- Ti3Ru4Sn (Pmmm): HSE06 calculated bandgap 0.0 eV
- CsZnMoF6 (Imma): r2SCAN+U calculated bandgap 3.9 eV
- Nb2NiTe6 (C2/m): HSE06 calculated bandgap 0.0 eV
- Ba2Cu(BO3)2 (C2/m): r2SCAN+U calculated bandgap 2.1 eV
- FeCo3Ga2 (P-3m1): r2SCAN calculated bandgap 0.0 eV
- Nb5B2S2 (Cmce): r2SCAN calculated bandgap 0.0 eV
- BaAsF (C2/m): HSE06 calculated bandgap 0.0 eV
- Ca2La3Si3O13 (P6_3/m): r2SCAN calculated bandgap 0.3 eV
- ordered Ni3Ge0.8Si0.2 (P4/mmm): r2SCAN calculated bandgap 0.0 eV
- SrBiO2I (Cmcm): GW (G0W0@r2SCAN) calculated bandgap 4.6 eV
- NpOBr4 (I4/m): HSE06 calculated bandgap 1.8 eV
- Na2ErSbTe4 (P2/m): HSE06 (remark: 4f levels left out) calculated bandgap 1.4 eV
- LaMgN3 (P-1): r2SCAN calculated bandgap 0.0 eV
- LiBi2PaO6 (P2_1/c): r2SCAN calculated bandgap 3.3 eV
- Cs2TlZrOF5 (I4mm): HSE06 calculated bandgap 5.3 eV
- MoNi9Ga2 (P4/mmm): r2SCAN calculated bandgap 0.0 eV
- LiCd3 (P63/mmc): r2SCAN calculated bandgap 0.0 eV
- La4Cu3O4Se4 (I-42m): r2SCAN calculated bandgap 0.0 eV
- Ag14AuTe (Amm2): r2SCAN calculated bandgap 0.0 eV
- KCoO2 (I-42d): HSE06 calculated bandgap 2.8 eV
- La4Pd5Cu2 (P2/m): r2SCAN calculated bandgap 0.0 eV
- Mg6MnSe8 (Fm-3m): HSE06 calculated bandgap 0.7 eV
- Na2MnF4 (Pbam): r2SCAN+U calculated bandgap 3.7 eV
- lithium hexafluorotitanate(III) (C2/c): HSE06 calculated bandgap 3.5 eV